Computed values

## Mg2MnCl6, 2D form
PBEsol+SOC results
largest local magnetic moment (spin contribution): 4.435 μB
largest absolute orbital contribution to an atom's magnetic moment: 0.003 μB

## 4H-ZnS
HSE06 results
calculated maximum gap around the Fermi energy: 3.435 eV
calculated highest occupied to lowest unoccupied eigenvalue gap: 3.435 eV
measured: band gap = 3.85 eV (4H)

## Ga2Al (P4/mmm, #123), neutral Ga on the Al site (Ga_Al), supercell of 54 atoms
PBEsol results
average DOS within approximately ±0.4 eV of the Fermi level: 0.398 states/eV per atom

## HfFeRhIn (F-43m, #216), Pb incorporated on the In sublattice (Pb_In), 1 of 8 replaced
PBEsol results
average DOS within approximately ±0.4 eV of the Fermi level: 0.556 states/eV per atom
electron spin polarization in an energy window around EF: 4.28 %
total spin magnetic moment of the cell: 0.382 μB
largest local magnetic moment (spin contribution): 0.065 μB

## SrMgIrO6(11-20) slab (P312, #149), 5.2 Å thin film
PBEsol results
average DOS within approximately ±0.2 eV of the Fermi level: 0.433 states/eV per atom

## Y6PSb5 (C2/m)
r²SCAN results
atomic volume: 29 A^3/atom

## Sc3CuO6 (P-1, #2)
PBEsol results
electron band mass: 1.48 m0

## MgCuAs (Pnma, #62), neutral Mg monovacancy (V_Mg) (8-fold site), 48-atom supercell, referenced to the pure elements
MS0 results
remark: doubtful: it includes the strain energy of another functional's geometry
formation energy E_f: 0.8 eV

## rock-salt NbC (Fm-3m)
mBEEF results
average DOS within approximately ±0.4 eV of the Fermi level: 0.363 states/eV per atom

## LiAuH2 (R-3m), (10-10) surface, 9.1 Å film
mBEEF results
valence band maximum below the vacuum level: 4.5 eV

## Nb3CN2 (Immm, #71)
PBEsol results
average DOS within approximately ±0.2 eV of the Fermi level: 0.423 states/eV per atom

## Mg2Y3Ag (P4/mmm, #123)
PET-MAD-S 1.6 (machine-learned potential) results
remark: without LO-TO splitting
highest Γ-point phonon frequency: 230 1/cm

## beta-PbO2 (P42/mnm), (100) surface, 10.0 Å film
N12 results
valence band maximum below the vacuum level: 7.6 eV

## Tl2PbI4 (C2/m, #12)
LDA results
mh* (harmonic average over directions): 0.915 m0

## RuCoGaSi (F-43m, #216)
mBEEF results
average DOS within approximately ±0.4 eV of the Fermi level: 0.431 states/eV per atom

## V2Pd (P4/nmm), neutral Pd-on-V antisite (next to 4 Pd and 4 V), 24-atom cell
r²SCAN results
mean outward relaxation of the nearest neighbours around the defect: 0.057 Å
maximum host-atom displacement Δr_max: 0.059 Å

## ordered SrMg0.5Zn0.5, slab cut parallel to the (110) plane, roughly 14 angstroms thick, using the ordered phase's crystallographic axes
PBEsol results
average DOS within approximately ±0.2 eV of the Fermi level: 0.830 states/eV per atom

## CdHgSeTe (R3m, #160), neutral Hg on the Cd site (Hg_Cd), 28-atom supercell, referenced to the pure elements
mBEEF results
remark: doubtful: it includes the strain energy of another functional's geometry
formation energy E_f: 0.7 eV

## Ti3PtC2 (P63/mmc), neutral Ti vacancy (3-fold site), 48-atom cell, from the pure elements
r²SCAN results
formation energy E_f: 4.9 eV

## Ga4B2As3Sb3 (P3m1, #156), Sn incorporated on the Ga sublattice (Sn_Ga) (site 2 of 4), dopant: Sn, 8.33%
vdW-DF-cx results
calculated highest occupied to lowest unoccupied eigenvalue gap: 0.000 eV

## Rh2CoSe6(110) slab (C2/m, #12), 14.3 Å thin film
HSE06 results
calculated band gap: 0.0 eV

## CdZn3Se2Te2 (P3m1, #156), Sb incorporated on the Te sublattice (Sb_Te) (next to 3 Cd and 1 Zn), dopant: Sb, 25%
HSE06 results
calculated highest occupied to lowest unoccupied eigenvalue gap: 0.000 eV

## CaZn3Ta4N4O8 (P-42m)
HSE06 results
E_form: -1.7 eV per atom

## ordered Ge0.2Si0.8 (I4_1/amd, #141)
r²SCAN results
atomic volume: 21 A^3/atom

## MgIn2As2(10-10) slab (P6_3/mmc, #194), 10.5 Å thin film
HSE12s results
work function Φ: 5.0 eV

## BaRuIrGe2 (I-4m2, #119)
PBEsol results
bulk modulus: 81 GPa

## SbSe2, neutral Se monovacancy (V_Se) in a sheet, supercell of 48 atoms
r²SCAN results
calculated highest occupied to lowest unoccupied eigenvalue gap: 0.000 eV

## Mo2GaC MAX phase (P6_3/mmc, #194), Ag incorporated on the Mo sublattice (Ag_Mo), dopant: Ag, 6.25%
r²SCAN results
length of lattice vector a: 3.054 Å
unit-cell edge length c: 13.23 Å
average distance from the impurity site to the 3 nearest atoms: 2.466 Å
change in cell volume per atom: 0.923 %

## AuNi3Sn3 (Cm), (010) surface, 4.0 Å film
EV93 results
calculated band gap: 0.0 eV

## orthorhombic WB(100) slab, 7.9 Å thin film
PBEsol results
work function Φ: 4.9 eV

## 2H-SnS2 (P-3m1), Rh substituting for Sn, 1 in 9
r²SCAN+D3(BJ) results
length of lattice vector a: 3.657 Å
unit-cell edge length c: 5.718 Å
average distance from the impurity site to the 6 nearest atoms: 2.388 Å
change in cell volume per atom: -4.048 %

## TaCrN (P31m, #157), O incorporated on the N sublattice (O_N) (site 2 of 2), 1 of 9 replaced
r²SCAN+rVV10 results
average DOS within approximately ±0.4 eV of the Fermi level: 0.698 states/eV per atom